Simulation summary

At the r2SCAN, Reuss's bound at 300 K level, Nb$_{4}$NiGe (niobium nickel germanide) (I422) shows a Reuss bulk modulus at 300 K by r2SCAN of 192.3 GPa.
According to r2SCAN+rVV10, Ba$_{4}$GeSb$_{4}$ (P$\bar{4}$3n) has an energy of formation of -1.08 eV per atom.
At the DFT (r2SCAN) level, Y$_{3}$AsN$_{4}$ (R3m) shows a volume of 14.3 Å³ per atom.
According to DFT (r2SCAN), Hf$_{4}$Te$_{3}$Se$_{3}$S$_{2}$ (P3m1) has a volume of 28.5 Å³ per atom.
According to r2SCAN+U, rock salt manganese monoxide (Fm$\bar{3}$m) has a density of 5.38 g/cm³ and an energy above competing phases of -60 meV/atom. When it is measured, the density is 5.39 g/cm³ (single crystal, 298 K).
According to DFT (r2SCAN), a (1 1 $\bar{1}$) slab of SrIF$_{5}$ (Cm) has a surface energy of 0.33 J/m².
According to hybrid DFT (HSE06), BeGaBO$_{4}$ (I2$_{1}$2$_{1}$2$_{1}$) has a theoretical band gap of 6.33 eV.
At the r2SCANh level, PbBiCuSnSe$_{4}$ (R3m) shows an energy of formation of -0.42 eV per atom.
At the r2SCAN+rVV10 level, In2RhNi (#123) shows a net moment of 0.00 μB per atom.
According to DFT (r2SCAN), DyFe4Te4 (Cmmm) (remark: 4f moments left out) has a net moment of 0.00 μB per atom.
At the DFT (r2SCAN) level, ZnSc$_{8}$Hf$_{3}$Zr$_{4}$N$_{16}$ (R3m) shows a bulk modulus of 233 GPa.
According to DFT (r2SCAN), LiGaTi$_{2}$O$_{6}$ (lithium gallium titanium oxide) (Cm) has a bulk modulus of 183 GPa.
According to r2SCAN+rVV10, In$_{4}$SbAs$_{3}$ (P$\bar{4}$3m) has a density of 5.63 g/cm³, an energy above competing phases of 18 meV/atom, a cohesive energy of 3.12 eV/atom and a states at Fermi level of 0.00 per eV per atom.
According to DFT (r2SCAN), a (0001) slab of NiPd$_{2}$GaTe$_{2}$ (nickel palladium gallium telluride) (P6$_{3}$/mmc) (spin-restricted) has a surface energy of 0.09 J/m².
At the DFT (r2SCAN) level, ScAsO4 (Cmmm) shows an energy of formation of -2.32 eV per atom.
According to DFT (r2SCAN), TlScS2 (P63/mmc) has an energy of formation of -1.59 eV per atom.